First-principles data

bare Co(0001) surface, surface Co atom (bonded to 9 Co, and to Si of the adsorbate; level with the adsorbate-free surface's top heavy atom) beside the adsorbed product of the step SiH3(NiPr2) → SiH3* + NiPr2*, coverage 1.19 × 10¹⁴ cm⁻² by RPBE ΔSCF on r2SCAN+rVV10 geometries (remark: its lab check passed, but had no case like this; the product may have lower forms; about the mean of a spin-split line) => EB(Co 2p3/2) − EB(substrate Co 2p3/2) -0.04 eV